First-principles data

orthorhombic platinum silicide, r2SCAN-optimized geometry with lattice parameters b < a < c; r2SCAN + Boltzmann transport with a constant relaxation time (remark: this method missed its lab check on Hall coefficients for a constant mean free path; the lattice has imaginary phonons at 295 K in one or more functionals; the mean Hall coefficient's sign depends on the scattering that is assumed); ordinary weak-field Hall coefficient at 295 K (negative if electron-like) (field along a) 2.32 ×10⁻¹⁰ m³/C; ordinary weak-field Hall coefficient at 295 K (negative if electron-like) (field along b) -3.78 ×10⁻¹⁰ m³/C; ordinary weak-field Hall coefficient at 295 K (negative if electron-like) (field along c) 2.85 ×10⁻¹⁰ m³/C; ordinary weak-field Hall coefficient at 295 K (negative if electron-like) (averaged over directions) 0.462 ×10⁻¹⁰ m³/C
hcp osmium, cell and coordinates from the r²SCAN meta-GGA; HSE06 + Boltzmann transport with a constant relaxation time (remark: the same calculation in r2SCAN missed its lab check on Hall coefficients for a constant mean free path; the mean Hall coefficient's sign depends on the scattering that is assumed); ordinary weak-field Hall coefficient at 295 K (negative if electron-like) (field along a) 0.189 ×10⁻¹⁰ m³/C; ordinary weak-field Hall coefficient at 295 K (negative if electron-like) (field along c) -0.316 ×10⁻¹⁰ m³/C; ordinary weak-field Hall coefficient at 295 K (negative if electron-like) (averaged over directions) 0.021 ×10⁻¹⁰ m³/C